Computed values

At the r2SCAN+rVV10//rev-vdW-DF2 level, the elementary step NH3* + * → NH2* + H* on Ir(100) (remark: not checked against measurements) shows a reaction energy (each species adsorbed separately) of -0.46 eV.
At the rev-vdW-DF2//r2SCAN+rVV10 level, the etch step (*Ge)(*Si)(*SiF)GeF + H(g) → (*Ge)(*SiF)GeHF + *Si• (H• breaking the Ge-Si back bond, from the Ge side) on F-covered Si0.5Ge0.5(100) surface (2×1, 1 F on each dimer atom) (at a site with one Ge that starts bonded to F at 1.75, Si at 2.40, Si at 2.47 and Ge at 2.44 Å, whose 2.40 Å bond breaks, 1.22 nm² cell) (remark: not checked against measurements; one random arrangement of the alloy) shows a reaction energy (from the separated reactants to the product) of -1.15 eV and a reaction energy (from the separated reactants to the product, at the best site found) of -1.32 eV.
At the rev-vdW-DF2 level, the reaction Ru(C6H6)(chd)* → Ru(cyclo[CCHCHCHCHCH])(chd)* + H* on Al/Ru-terminated RuAl(110) (chd: 1,3-cyclohexadiene) (remark: this method puts whole depositions too far uphill; an adsorbate's ring lies on the surface, and has nearly left its metal) shows a reaction energy (each species adsorbed separately) of -2.45 eV.
At the HSE06-D3(BJ)//r2SCAN+rVV10 level, the ligand transfer F* + Zn(acac)2 → acac* + ZnF(acac), which hands acac to the added Al atom (originally bonded to 5 F) on α-AlF3(01-12) + 1 AlF3 (periodic surface cell, 1.92 nm² in area) (remark: not checked against measurements; the product has a lower form) shows a reaction energy (from the separated reactants to the separated products) of 0.31 eV.
At the r2SCAN+rVV10 level, the reaction O-H* + O-Si(OH)3* → (O)2Si(OH)2* + H2O (condensation; following O-H* + SiCl4 → O-SiCl3* + HCl and then O-SiCl3* + H2O → O-SiCl2(OH)* + HCl and then O-SiCl2(OH)* + H2O → O-SiCl(OH)2* + HCl and then O-SiCl(OH)2* + H2O → O-Si(OH)3* + HCl; the grafted Si is bonded to one O of the surface) on hydroxylated α-Al2O3(0001) (15.3 bridging OH nm⁻²) (simulation box cross-sectional area: 1.37 nm2) (remark: not checked against measurements) shows a reaction energy (to the separated products) of 1.39 eV, a reaction energy (to the separated products, at the best site found) of 1.10 eV, a reaction energy (to the adsorbed products, before desorption) of 0.73 eV and a desorption energy of the gaseous product of 0.67 eV.
At the HSE06-D3(BJ)//r2SCAN+rVV10 with a CCSD(T) cluster correction level, the reaction O-H* + O-Sn(iPr)(NMe2)2* → (O)2Sn(iPr)(NMe2)* + HNMe2 (later ligand exchange; following O-H* + Sn(iPr)(NMe2)3 → O-Sn(iPr)(NMe2)2* + HNMe2; the grafted Sn is bonded to one O of the surface) on amorphous SiO2 with 4.1 OH per nm² (1.45 nm² cell) (remark: not checked against measurements; may be largely strain; one patch of a glass that a learned potential made) shows a reaction energy (to the separated products) of 0.52 eV, a reaction energy (to the adsorbed products, before desorption) of -0.22 eV and a desorption energy of the gaseous product of 0.74 eV.
According to RPBE//rev-vdW-DF2, the elementary step CH2CHCH(CH2)O* + * → CH2CCH(CH2)O* + H* on Rh(100) (remark: not checked against measurements) has a reaction energy (each species adsorbed separately) of 0.33 eV.
According to r2SCAN+rVV10, the reaction Si-C + HCl → Si-Cl + H-C of one molecule with one Si-C bond in hydrogenated amorphous SiC with 42 atomic percent hydrogen (simulated as Si40C44H60) (a single bond of length 1.9 Å selected for low TS energy, target Si bound to 4 C, departing C bound to 4 Si at 84°, 104° and 136° from the bond) (remark: this method missed its lab check on reaction energies; the glass is a bond-switching model) has a reaction energy (from the free gas and the empty glass, negative if favourable) of -0.02 eV.
At the r2SCAN+rVV10//rev-vdW-DF2 level, the reaction CH2CH* → C2H2* + H* on Al-terminated D023-ZrAl3(110) (remark: not checked against measurements) shows a reaction energy (each species adsorbed separately) of -0.27 eV.
At the RPBE//r2SCAN+rVV10 level, the etch step *Ga + *AsH2 + HF(g) → *Ga-F + AsH3(g) (HF turning AsH2 into AsH3, with its F going to Ga; once the site has reacted with 2 HF) on clean In0.5Ga0.5As(110) surface (simulation box with 1.46 nm² in-plane area) (remark: not checked against measurements; other bonds change too; the alloy is an ordered stand-in) shows a reaction energy (from the separated reactants to the separated products, at the best site found) of 0.21 eV.
At the HSE06-D3(BJ)//r2SCAN+rVV10 level, the etch step (*N)2(*NH)SiF + HF(g) + NH3(g) → (*N)2SiF2···*NH2 + NH3(g) (HF adding across the Si-N back bond (to *NH), with NH3 as the proton's relay) on amorphous Si3N4 with surface concentrations [F] = 4.3 nm⁻² and [NH] = 4.3 nm⁻² (at the Si initially bonded to F (1.59 Å) and three N (1.69, 1.80 and 1.84 Å), 1.16 nm² cell) (remark: not checked against measurements; its edge-sharing tetrahedra may be unusually reactive; one patch of a glass that a learned potential made; one site of one small amorphous model; other bonds change too; the surface is metastable, as it has a lower form) shows a reaction energy (from the separated reactants to the separated products) of -2.69 eV, a reaction energy (from the separated reactants to the adsorbed products, before desorption) of -3.40 eV and a desorption energy of the gaseous product of 0.71 eV.
At the rev-vdW-DF2 level, H2* → 2 H* on aluminum-terminated Al3Ti(110) precovered with 8.6 iodine atoms per square nanometre (slab area 1.4 × 10⁻¹⁴ cm² per cell) (remark: not checked against measurements; the surface itself rearranges; the layer rearranges into a lower form than its reference; an adsorbed state may be short-lived; the layer has a lower arrangement that the search missed; the search may have missed a lower arrangement of the layer; may include a further rebuilding of the surface) shows a reaction energy (each species adsorbed separately) of -0.46 eV.